Ca2Pd6Si(0001) surface in R-3m, 15.1 Å film by DFT (PBEsol) => surface energy σ 1.4 J/m2
CoAu3Al6(11-20) surface in P3m1, 6.3 Å film by hybrid DFT (HSE06) (remark: doubtful: it includes the strain energy of another functional's geometry) => surface energy σ 1.2 J/m2
DyCu2Si2(1 0 0) surface in I4/mmm, 5.9 Å film by DFT (PBEsol) => surface energy σ 1.8 J/m2
WRuNiSi3(11-20) surface in R3m, 3.9 Å film by DFT (PBEsol) => surface energy σ 2.0 J/m2
V2Se3(0 1 0) surface in Cm, 20.6 Å film by BEEF-vdW (remark: doubtful: it includes the strain energy of another functional's geometry) => surface energy σ 0.2 J/m2
K2NaI3(1 0 0) surface in Immm, 7.2 Å film by SCAN+rVV10 (remark: doubtful: it includes the strain energy of another functional's geometry) => surface energy σ 0.3 J/m2
Li2Ba2PSb(11-20) surface in P-6m2, 4.7 Å film by DFT-LDA (remark: doubtful: it includes the strain energy of another functional's geometry) => surface energy σ 0.6 J/m2
CuGeNO(0 1 0) surface in Pmc21, 13.5 Å film by PBEsol+D3(BJ) (remark: doubtful: it includes the strain energy of another functional's geometry) => surface energy σ 1.5 J/m2
Nb2VC2(0 0 1) surface in C2/m, 5.5 Å film by hybrid DFT (HSE06) (remark: doubtful: it includes the strain energy of another functional's geometry) => surface energy σ 2.8 J/m2
NaVF4(0 0 1) surface in P21/c, 3.7 Å film by PET-OMat-S (machine-learned potential) => surface energy σ 0.4 J/m2
Ag2CdSiS3Te(0 1 0) surface in Cm, 3.9 Å film by DFT (r2SCAN) => surface energy σ 0.4 J/m2
Ba2SrReO6 in C2/m, (010) surface, 8.9 Å film by DFT (r2SCAN) => surface energy σ 1.0 J/m2
W6Mo in Fmmm, (001) surface, 15.6 Å film by hybrid DFT (HSE06) (remark: doubtful: it includes the strain energy of another functional's geometry) => surface energy σ 3.9 J/m2
RhPt8Pd2 in C2/m, (100) surface, 20.3 Å film by r2SCAN+SOC (remark: doubtful: it includes the strain energy of another functional's geometry) => surface energy σ 1.9 J/m2
Cd3HgS3Se(0 1 0) surface in Cm, 6.3 Å film by DFT (r2SCAN) => surface energy σ 0.4 J/m2
SrS3 (strontium trisulfide) in Aea2, (1 0 0) slab, 10.1 Å film by MS-B86bl => surface energy σ 0.2 J/m2
Ca5PdAg4(1 0 1) surface in P4/mmm, 10.6 Å film by hybrid DFT (HSE06) (remark: doubtful: it includes the strain energy of another functional's geometry) => surface energy σ 0.7 J/m2
AgCuNiSn(0 1 0) surface in Ama2, 4.5 Å film by HSEsol (remark: doubtful: it includes the strain energy of another functional's geometry) => surface energy σ 1.0 J/m2
Na3CoO2(1 0 0) surface in P42/mnm, 13.9 Å film by DFT-LDA (remark: doubtful: it includes the strain energy of another functional's geometry) => surface energy σ 0.6 J/m2
Ti6Sn2O(0001) surface in P-3m1, 18.9 Å film by hybrid DFT (HSE06) (remark: doubtful: it includes the strain energy of another functional's geometry) => surface energy σ 2.0 J/m2
Ca2V2O7 (calcium pyrovanadate) in C2/m, (1 1 0) slab, 16.7 Å film by MACE-MPA-0 (machine-learned potential) => surface energy σ 0.5 J/m2
MgPd6Ag5(0 1 0) surface in Cmmm, 6.0 Å film by PET-MAD-S 1.6 (machine-learned potential) => surface energy σ 1.3 J/m2
Sr2Ag2In in C2/c, (010) surface, 6.1 Å film by mBEEF (remark: doubtful: it includes the strain energy of another functional's geometry) => surface energy σ 0.6 J/m2
Cu2In2Sb(1 1 0) surface in C2/m, 10.5 Å film by DFT (PBEsol) => surface energy σ 0.4 J/m2
Ca3RhCu(1 0 0) surface in Pmmn, 12.6 Å film by r2SCAN+SOC (remark: doubtful: it includes the strain energy of another functional's geometry) => surface energy σ 0.9 J/m2
ZrTi2Ru3 in P4/mmm, (110) surface, 4.4 Å film by DFT (PBEsol) => surface energy σ 2.4 J/m2
MgPt2Al in P4/mmm, (110) surface, 4.1 Å film by PET-OMat-S (machine-learned potential) => surface energy σ 1.4 J/m2
Y6Sb5Se(0 1 0) surface in C2/m, 12.8 Å film by r2SCAN+SOC (remark: doubtful: it includes the strain energy of another functional's geometry) => surface energy σ 1.2 J/m2
FeAuSb4(0 0 1) surface in P21/c, 12.9 Å film by MACE-MPA-0 (machine-learned potential) => surface energy σ 0.4 J/m2
HfO2 (hafnium dioxide) in C2/m, (1 0 0) slab, 10.3 Å film by WC (remark: doubtful: it includes the strain energy of another functional's geometry) => surface energy σ 1.1 J/m2
CeGaO3 (cerium gallate) in Pnma, (0 0 1) slab, 8.1 Å film by optPBE-vdW (remark: doubtful: it includes the strain energy of another functional's geometry) => surface energy σ 1.2 J/m2
Cs2Ga3(1 0 1) surface in I4/mmm, 11.6 Å film by DFT (r2SCAN) => surface energy σ 0.1 J/m2